Simulation summary

We ran r2SCAN on AlFeTb(011) surface in No. 38 and found that its surface energy σ is 1.34 J/m^2.

We ran r2SCAN on GaMg6LiO8(201) surface in No. 123 (remark: may be polar) and found that its surface energy σ is 1.42 J/m^2.

When CuGdSb2(103) surface in No. 129 is calculated with r2SCAN, the surface energy σ is 0.77 J/m^2.

We ran PBEsol on the (100) surface of Mo3Ir in Pm-3n and found that its surface energy σ is 3.17 J/m^2.

When Ni3Ba2N2(010) surface in No. 41 is calculated with r2SCAN, the surface energy σ is 0.63 J/m^2.

We ran r2SCAN on Co2Fe2Ge(0001) surface in No. 166 and found that its surface energy σ is 2.15 J/m^2.

We ran r2SCAN+rVV10 on RuBa3O6(11-3) surface in No. 14 and found that its surface energy σ is 0.75 J/m^2.

When AlY2H2(010) surface in No. 63 is calculated with r2SCAN, the surface energy σ is 0.85 J/m^2.

We ran r2SCAN+rVV10 on the (001) surface of TaNb5C4 in C2/m and found that its surface energy σ is 3.10 J/m^2.

We ran r2SCAN+rVV10 on Ac5Te7(20-3) surface in No. 12 and found that its surface energy σ is 0.61 J/m^2.

When the (100) surface of CdZn4Se5 in I-4m2 is calculated with r2SCAN+rVV10, the surface energy σ is 0.53 J/m^2.

We ran PBEsol on the (0001) surface of TiV3C2As2 in P3m1 and found that its surface energy σ is 1.93 J/m^2.